Ga3 In1 S4 (No. 156) / PET-MAD-S 1.6+D3(BJ) (machine-learned potential) / elastic constant C44 11.06 GPa / Poisson's ratio (Voigt–Reuss–Hill average) 0.261
In4 S1 Se3 (No. 187) / HSE06@PBE / calculated bandgap energy 0.92 eV
Ag1 Zn1 (No. 166) / PBEsol / electronic DOS in a window of about ±0.2 eV centered on the Fermi energy 0.270 states/eV per atom / avg. Fermi velocity v_F 12.44 10⁵ m/s
Cs4 Fe2 K2 O5 (No. 136) / PBE+U / maximum local spin moment 3.670 μ_B
Nb1 O5 Ta1 (No. 71), pressure: 4.5 GPa / PBE / cell length a 3.832 Å / unit-cell edge length b 7.723 Å / unit-cell edge length c 13.06 Å / ρ_calc 6.082 g/cm³ / nearest-neighbor distance averaged over all atoms 1.928 Å / minimum first-shell distance around O 1.895 Å
Ni5 Pd3 (No. 6), (001) in-plane biaxial strain of +2.4% / PBEsol / longest Pd–X distance (X = first-shell neighbor) 2.751 Å / out-of-plane strain ε_⊥ for the (001) orientation -2.300 %
VSnSe4 (P-3m1), -2% uniaxial strain along [11-20] / PBE+D3(BJ) / avg. transverse strain ε_T 0.578 %
C1 N1 Ta1 W1 (No. 8), +4.5% uniaxial strain parallel to [010] / PBEsol / average volume per atom 10.8 Å³/atom
Ni1 O4 Sb2 (No. 135) / r2SCAN (remark: not the ground state) / maximum local spin moment 1.661 μ_B
SnGeO4 (Cmmm), +2% biaxial strain in the (001) plane / CHGNet 0.3.0 (machine-learned potential) (remark: without LO-TO splitting) / maximum zone-center phonon frequency (no LO-TO splitting) 676 1/cm
hübnerite (MnWO₄), (100) in-plane biaxial strain of +4.5% / SevenNet-0 (machine-learned potential) / total energy per atom referenced to zero strain 25.53 meV/atom / average in-plane stress (σ_xx + σ_yy)/2 (tensile > 0) 7.364 GPa
As2 Fe1 O10 Ti2 (No. 14) / PBE+U / formation enthalpy -2.41 eV/atom
Al3 Ga2 N6 Y1 (No. 156), (0001) in-plane biaxial strain of -1.2% / PBEsol / average volume per atom 9.4 Å³/atom
Mo1 O6 W1 (No. 38), (001) in-plane biaxial strain of +1.6% / PET-OMat-S (machine-learned potential) / average volume per atom 14.6 Å³/atom
Cl3 Na1 Tl1 (No. 225) / PBE (remark: doubtful: it includes the strain energy of another functional's geometry) / formation enthalpy -1.06 eV/atom
As1 P1 Zn3 (No. 67) / AM05 / electronic DOS in a window of about ±0.2 eV centered on the Fermi energy 0.191 states/eV per atom